We ran vdW-DF-cx on Mg_{Bi} in a sheet of Bi2In2Sb2Te9 (1 in 4) (remark: doubtful) and found that its WF is 5.15 eV.
We ran hybrid DFT (HSE06) on the (101) surface of Rh5Zn4Si (P4/mmm) (8.7 Å film) and found that its WF is 3.97 eV.
We ran hybrid DFT (HSE06) on the (10-10) surface of Sr2NiCu (P63/mmc) (7.2 Å film) and found that its WF is 2.81 eV.
When the (100) surface of Pt4Si (P4/nmm) (3.9 Å film) is calculated with r²SCAN+D3(BJ), the WF is 5.22 eV.
We ran DFT (r2SCAN) on the (101) surface of WRh2 (I41/amd) (7.6 Å film) and found that its WF is 4.60 eV.
We ran SG4 on the (001) surface of PtCuAl4 (C2/m) (7.0 Å film) and found that its WF is 4.42 eV.
When the (001) surface of Y2ZnSn (P21/m) (7.9 Å film) is calculated with r²SCAN+rVV10, the WF is 2.70 eV.
When the (101) surface of LaNi4Si2 (I4/mcm) (7.7 Å film) is calculated with OFR2, the WF is 3.53 eV.
When the (110) surface of HfCu2In (Fm-3m) (8.9 Å film) is calculated with DFT-PBEsol, the WF is 4.59 eV.
When the (110) surface of Ni4Cu5 (I4/mmm) (10.5 Å film) is calculated with DFT-PBEsol, the WF is 5.03 eV.
We ran optPBE-vdW on the (010) surface of Ti4Mo3 (Cm) (7.9 Å film) and found that its WF is 3.76 eV.
When the (101) surface of PdAuIn4 (P4/mmm) (14.9 Å film) is calculated with DFT (LDA), the WF is 4.32 eV.
When the (100) surface of PbTe2 (I4/mcm) (6.9 Å film) is calculated with MS1, the WF is 4.76 eV.
When the (10-10) surface of YAgAl4Ge2 (R-3m) (6.1 Å film) is calculated with DFT (r2SCAN), the WF is 4.16 eV.
We ran DFT (LDA) on the (110) surface of MgYScAl (F-43m) (10.0 Å film) and found that its WF is 3.99 eV.
When the (0001) surface of Cr3N2 (R-3c) (9.4 Å film) is calculated with OFR2, the WF is 5.52 eV.
When the (11-20) surface of BaSrCu2Si2 (P-3m1) (6.1 Å film) is calculated with hybrid DFT (HSE06), the WF is 2.83 eV.
We ran r²SCAN+SOC on the (10-10) surface of La3Au2Ag3 (P-62m) (19.3 Å film) and found that its WF is 3.07 eV.
We ran DFT (r2SCAN) on the (100) surface of YTaGe (P4/nmm) (10.0 Å film) and found that its WF is 3.76 eV.
When the (010) surface of FrCuAs (C2/m) (4.1 Å film) is calculated with r²SCAN+D3(BJ)-ATM+SOC, the WF is 2.83 eV.
We ran DFT (r2SCAN) on the (10-10) surface of MgYNi2Ga2 (P-3m1) (10.8 Å film) and found that its WF is 4.45 eV.
When the (110) surface of indium antimonide-IV (Cmcm) (4.3 Å film) is calculated with MS1 (remark: doubtful: the cells may differ in a second way, such as a distortion that only some of them made, so their differences needn't come from the stated change), the WF is 4.66 eV. Measurements on InSb (F-43m) find a work function of 4.75 eV (single crystal, (110) face, n-type).
When a slab cut parallel to the (11-20) plane of AuSnAs (about 8 Å thick (on the ordered crystal's own axes), with Ag for the outermost Au) is calculated with DFT-PBEsol, the WF is 4.38 eV.
We ran WC on the (110) surface of TaRhCuGa (F-43m) (10.8 Å film) and found that its WF is 4.71 eV.